Computed values

Q: What does PBEsol+SOC give for Sc3MnPb2 in P-3m1 (remark: doubtful: the cell and its end members may not have kept one structure)?
A: The formation energy referenced to the P63/mmc phases of Sc2Pb and Mn2Pb is -46.33 meV per atom.